Calculated properties

Formula; Space group; Case; Theory; Remark; Theoretical band gap [eV]
monoclinic Ag2HgGaF6; C2/m, #12; -; DFT-HSE06; doubtful: it relaxed to a cell whose proportions differ from the given one's by over 8%; 0.00
rhombohedral CrGeS2; R-3m, #166; fixed CrSnS2 cell; HSE12s; -; 0.00
tetragonal TiCrIr6; P4/mmm, #123; -; PBEsol+SOC; -; 0.00
tetragonal LaCuAl3; I4mm, #107; -; HISS; -; 0.00
ScInY2N4; C2/m; -; WC; -; 0.89
orthorhombic HfMoB2; Amm2, #38; -; HSE03; -; 0.00
orthorhombic GaAl2P3; Imm2, #44; at 8 gigapascals; vdW-DF3-opt2; -; 1.41
tetragonal NaLiIn2Te4; I-4, #82; +3% [001]/[100] shear strain; HISS; -; 2.42
tetragonal Nb3Au2; I4/mmm, #139; (001) in-plane biaxial strain of +2.4%; r²SCAN+rVV10; -; 0.00
cubic Cs2NaAlF6; Fm-3m, #225; -; evGW@r²SCAN; -; 12.15
tetragonal InGa2AlAs4; I-4, #82; -; DD-RSH-CAM; -; 1.44
NiCuTe; F-43m; -; DFT (LDA); -; 0.00